Q: What does r2SCAN give for Co7Y2 [R-3m]?
A: The E_form is -0.08 eV per atom.